Cs2LiAlF6 (No. 225) | HSE06 | calculated bandgap energy: 9.3 eV
SrLaCoFeO6 (F-43m) | r²SCAN+U | maximum local moment m_max: 3.74 μB | magnetisation μ0M: 0.62 T | E(lowest non-FM order) − E(FM): 37 meV per magnetic atom
OsIrB2 (No. 187) | r²SCAN | atomic volume: 11 Å³ per atom
TiMn2 Laves phase | r²SCAN | maximum local moment m_max: 2.85 μB | magnetisation μ0M: 0.00 T | absolute spin polarisation at the Fermi level: 0.0 % | E(lowest non-FM order) − E(FM): -134 meV per magnetic atom
CrThOsO6 (P312) | r²SCAN with spin-orbit coupling in second variation | orbital moment mL of the most magnetic atom calculated with r²SCAN: -0.032 μB
MgTe2O5 (No. 60) | HSEsol | calculated bandgap energy: 3.3 eV
TlCu3S2 (No. 166) | HSE06 | magnetic moment: 0.0 Bohr magnetons per atom
LiZnP (No. 216) | evGW0 from PBE | minimum direct band gap (evGW0): 2.61 eV
fcc LaH3 | r²SCAN+rVV10 | magnetic moment: 0.0 Bohr magnetons per atom
LuZr5CdIn (No. 123) | r²SCAN+rVV10 | D_calc: 7.92 g/cm3 | formation energy with respect to competing phases: 54 meV atom⁻¹ | cohesive energy Ec: 4.99 eV/atom | N(EF): 0.89 per eV per atom
MgB2C2 (No. 58) | HSE06 | calculated bandgap energy: 2.2 eV
stannite-type Cu2FeSnSe4 | r²SCAN | magnetic moment: 0.0 Bohr magnetons per atom
Rb2WO4 (No. 12) | r²SCAN | D_calc: 4.86 g/cm3 | formation energy with respect to competing phases: -122 meV atom⁻¹ | cohesive energy Ec: 5.34 eV/atom
Lu2NbO5(OH) (No. 2), non-spin-polarized | r²SCAN | atomic volume: 11 Å³ per atom
Fe3Al2Ge (P6/mmm) | r²SCAN | D_calc: 5.56 g/cm3 | cohesive energy Ec: 4.31 eV/atom | N(EF): 0.356 per eV per atom
NaSn3SbTe5 (R3m) | r²SCAN+rVV10 | magnetic moment: 0.0 Bohr magnetons per atom